DFT results

When substitutional hafnium on the bismuth site (Hf_Bi) in K2AgBiSb2 (P-4m2) (1 out of 4) is calculated with DFT-PBEsol, the electronic density of states near the Fermi level (within about 0.4 eV) is 0.130 states/eV per atom.
When a neutral Te vacancy (next to 3 Sc) in ScSbSeTe2 (R3m) (under -1% of biaxial strain in the (0001) plane (on the ordered crystal's own axes), 35-atom cell) is calculated with DFT-r2SCAN (remark: doubtful), the electronic density of states near the Fermi level (within about 0.4 eV) is 0.259 states/eV per atom.
We ran DFT-PBEsol on Ag3Al4 (I4/mmm) and found that its electronic density of states near the Fermi level (within about 0.4 eV) is 0.304 states/eV per atom.
We ran DFT-r2SCAN on a neutral C-on-N antisite in Hf2TiCN2 (I4/mmm) (30-atom cell) and found that its electronic density of states near the Fermi level (within about 0.4 eV) is 0.247 states/eV per atom.
When TiRu3O8 (Immm) is calculated with DFT (LDA), the electronic density of states near the Fermi level (within about 0.4 eV) is 0.629 states/eV per atom.
We ran DFT-r2SCAN on Ti2FeCo (P4/mmm) (remark: doubtful) and found that its electronic density of states near the Fermi level (within about 0.4 eV) is 0.517 states/eV per atom, its near-E_F spin polarization is 41.11 % and its highest spin magnetic moment among all atomic sites is 1.457 μB.
We ran DFT (LDA) on substitutional zinc on the palladium site (Zn_Pd) in L11 PdPt (1 out of 16) (remark: doubtful) and found that its electronic density of states near the Fermi level (within about 0.4 eV) is 1.389 states/eV per atom.
When Hf2IrPtSi2 (Pmc2_1) is calculated with DFT (LDA), the electronic density of states near the Fermi level (within about 0.4 eV) is 0.473 states/eV per atom.